First-principles data

When the (001) surface of La3BiO7 (Cmcm) (ending in half a plane of LaBi over 2 O, from the bulk band edges) is calculated with r2SCAN, the valence band maximum below the vacuum level is 5.3 eV.

We ran HSE06 on the (001) surface of HfO2 (P42/nmc) (ending in O over Hf, from the bulk band edges) and found that its valence band maximum below the vacuum level is 9.0 eV.

We ran r2SCAN on a (100) slab of ordered GaAs₀.₇₅P₀.₂₅ (P4̄3m, no. 215) (outermost layer half a layer of Ga, subsurface AsP, from the bulk band edges) and found that its valence band maximum below the vacuum level is 4.9 eV.

When the (101) surface of chalcopyrite CuBSe2 (I-42d) (ending in Se over B, from the bulk band edges) is calculated with r2SCAN, the valence band maximum below the vacuum level is 5.2 eV.

We ran r2SCAN+U on a (011̄) slab of BaF₆Mo (P1̄, no. 2) (outermost layer F, subsurface F, F and BaMo, from the bulk band edges) and found that its valence band maximum below the vacuum level is 6.9 eV.

When a (102) slab of phosphophyllite (Zn₂Fe(PO₄)₂·4H₂O) (outermost layer O, subsurface H, from the bulk band edges) is calculated with HSE06, the valence band maximum below the vacuum level is 6.2 eV.

When a (010) slab of potassium thioarsenate (Pnma, no. 62) (outermost layer K, subsurface S, from the bulk band edges) is calculated with HSE06, the valence band maximum below the vacuum level is 4.7 eV.

We ran HSE06 on a (100) slab of strontium orthostannate (P4₂/ncm, no. 138) (outermost layer half a layer of O, subsurface O, from the bulk band edges) and found that its valence band maximum below the vacuum level is 7.1 eV.

When a (001) slab of uranium nitride bromide (P4/nmm, no. 129) (outermost layer Br, subsurface U, from the bulk band edges) is calculated with HSE06, the valence band maximum below the vacuum level is 5.6 eV.

When the (010) surface of Sr2SmSbO6 (P21/c) (ending in O over O and SrO, from the bulk band edges) is calculated with r2SCAN (remark: 4f levels left out), the valence band maximum below the vacuum level is 6.4 eV.

We ran r2SCAN on a (311̄) slab of Hf₃S₈Sn₂ (C2/m, no. 12) (outermost layer S, subsurface S and Hf, from the bulk band edges) and found that its valence band maximum below the vacuum level is 5.6 eV.

We ran r2SCAN on a (001) slab of strontium yttrium oxide (Cmcm, no. 63) (outermost layer O, subsurface Y, from the bulk band edges) and found that its valence band maximum below the vacuum level is 5.5 eV.